- PtSn$_2$S$_4$Se$_2$ in C2/m: LDA (remark: doubtful: it includes the strain energy of another functional's geometry) formation energy per atom -0.51 eV atom⁻¹
- YNbO4 in P-4m2: rev-vdW-DF2 (remark: doubtful: it includes the strain energy of another functional's geometry) formation energy per atom -3.13 eV atom⁻¹
- VZrMoS$_6$ in P3m1: LDA (remark: doubtful: it includes the strain energy of another functional's geometry) formation energy per atom -1.09 eV atom⁻¹
- Ir$_7$Ni in I4/mmm: HSE formation energy per atom 0.08 eV atom⁻¹
- Co$_{12}$W in Im$\bar{3}$: SevenNet-l3i5 (machine-learned potential) formation energy per atom 0.07 eV atom⁻¹
- Al4TaC5 in I4/m: LDA (remark: doubtful: it includes the strain energy of another functional's geometry) formation energy per atom 0.21 eV atom⁻¹
- Sn$_2$ZnCdK$_4$ in C2/m, C2/m order with 33% unlike pairs: vdW-DF-C09 (remark: doubtful: it includes the strain energy of another functional's geometry) formation energy per atom -0.22 eV atom⁻¹
- Pb$_2$Pd$_2$Nd in I4/mmm: GGA-PBEsol (remark: not the ground state; doubtful: the run may have ended in a false, metastable or unconverged electronic or spin state) formation energy per atom -0.34 eV atom⁻¹